First-principles data

SCAN+rVV10 predicts that the (100) facet of ordered InAs$_{0.6}$Sb$_{0.4}$ (C2/m) (9.3 Å film) has a density of states within about 0.2 eV of the Fermi level of 0.464 states/eV per atom.